With SevenNet-l3i5 (machine-learned potential), we obtain for ordered Ba0.25Ca0.75S in P4/mmm a bulk modulus of 49 GPa.
With DFT (r2SCAN), we obtain for Sc4CoCu2Ga in R-3m a formation energy of -0.39 eV per atom.
With DFT (r2SCAN), we obtain for Ni7V in P-6m2 a volume of 10.6 Å³ per atom.
With HSEsol, we obtain for SrSbAsO6 in P-31c a computed band gap of 4.92 eV.
Calculations on TaTi5Pt2 in P-4m2 with DFT (r2SCAN) yield a formation energy of -0.68 eV per atom.
With SevenNet-0 (machine-learned potential), we obtain for Zn5Se4Te in R3m (remark: without LO-TO splitting) a highest zone-center phonon frequency of 209 cm⁻¹.
Calculations on ordered Sn0.125Ge0.125Si0.75 in I-4 (+2.4% (100) biaxial strain) with DFT (r2SCAN) yield a mean electron effective mass of 0.27 electron masses.
With DFT (r2SCAN), we obtain for Hf3PN in Cmcm a volume of 15.4 Å³ per atom.